{"compound": "gaseous Pt(CH3CH(CH3)O)(acac)", "system": "acac: acetylacetonate", "method": "ωB97X-D3(BJ)", "remark": "a species has a lower, rearranged form", "molecular dipole moment [D]": 3.48}
{"compound": "α-quartz O₂Si", "space_group": "No. 154", "system": "Zr replacing Si paired with Na at an interstitial site (Zr_Si–Naᵢ), charge 0, spin 1/2, about C1 symmetry, nucleus: O with 2 Si at 1.62 Å, 3.03 Å from the atom with the most spin", "method": "r2SCAN on HSE06 geometries", "remark": "this charge is never the stable one; in a test radical the isotropic part was over 25% off the all-electron value", "isotropic hyperfine interaction with the oxygen-17 nucleus [MHz]": -25.9, "electron–nuclear dipolar coupling constant T for ¹⁷O (A∥ = A_iso + 2T) [MHz]": -0.93}
{"compound": "aqueous oxidation of the Si-B bond of SiH2(OH)-BH3⁻ (a cluster model of boron-doped silicon) by peracetic acid with HF", "system": "concerted oxidation pathway, 3 extra explicit waters, 1 mol L⁻¹ pre-associated etchant", "method": "r2SCAN-D4/SMD//B3LYP-D4", "remark": "this method missed its lab check", "relative Gibbs energy of the pre-reactive complex (25 °C, separated reactants as zero) [kJ mol⁻¹]": 8.8, "relative free energy of the TS (Si-B and O-O cleavage with Si-O and B-O formation, separated reactants = 0, 25 °C) [kJ mol⁻¹]": 44.6, "ΔG of the product complex vs. separated reactants (25 °C) [kJ mol⁻¹]": -468.8}
{"compound": "cubic O₃Y₂", "system": "Al replacing Y (Al_Y), charge +2, spin 1, on the Y site with 6 O at a mean 2.28 Å, about C2 symmetry, nucleus: Al with 4 O at 1.82 to 1.86 Å, part of the defect, 2.89 Å from the atom with the most spin", "method": "PBEsol on HSE06 geometries", "remark": "the isotropic part lacks core polarization", "a_iso(²⁷Al) [MHz]": -4.85, "²⁷Al dipolar hyperfine coupling b (A∥ = a_iso + 2b) [MHz]": 0.12}
{"compound": "anatase O₂Ti", "space_group": "No. 141", "system": "Cr replacing Ti (Cr_Ti), charge +2, spin 1, about Cs symmetry, nucleus: O with 3 Ti at 1.92 to 1.99 Å, 4.35 Å from the atom with the most spin, mean of 2 alike", "method": "DD-PBE0 on HSE06 geometries", "remark": "a lower, rearranged state exists; the ground state is unsure", "isotropic hyperfine interaction with the oxygen-17 nucleus [MHz]": -3.07, "electron–nuclear dipolar coupling constant T for ¹⁷O (A∥ = A_iso + 2T) [MHz]": -2.84, "nuclear quadrupole coupling constant of ¹⁷O [MHz]": -1.08, "local spin population from Voronoi analysis [electrons]": 0.032}
{"compound": "restructured form of amorphous Al₂O₃ with F", "system": "one impact of a neutral 50 eV Ar atom, θ = 0°, impact point 0.1 Å from the uppermost Al atom, impact parameter 0.84 Å to an F at +1.3 Å and 0.10 Å to an Al at 0 Å relative to the top, Ts = 0 K, depth positive below the highest host atom, negative above", "method": "r2SCAN molecular dynamics", "remark": "one trajectory, not a mean; a learned potential made the glass", "projectile depth after 36.5 fs [angstrom]": -0.95, "projectile depth after 51.8 fs [angstrom]": -0.94, "projectile depth after 70.7 fs [angstrom]": -1.12, "projectile depth after 116 fs [angstrom]": -2.00, "projectile depth after 138 fs [angstrom]": -2.48}
{"compound": "reaction CuO(iPr-amd)* → CuO* + iPr-amd* on Cu(111)", "system": "iPr-amd: N,N'-diisopropylacetamidinate", "method": "RPBE//rev-vdW-DF2", "remark": "the saddle has no imaginary mode on a rigid slab", "energy barrier for the surface reaction from the adsorbed initial state [eV]": 1.12}
{"compound": "the transition state of the gas-phase ligand exchange WH3Cl3 + SiH4 → WH4Cl2 + SiH3Cl", "system": "singlet path", "method": "ωB97X-D3(BJ)", "breaking W–Cl bond length [angstrom]": 2.41, "MBO of the breaking W–Cl bond": 0.64, "breaking Si–H bond length [angstrom]": 1.72, "MBO of the breaking Si–H bond": 0.38, "length of the developing tungsten–hydrogen bond [angstrom]": 1.76, "Mayer bond order of the incipient W···H bond": 0.51}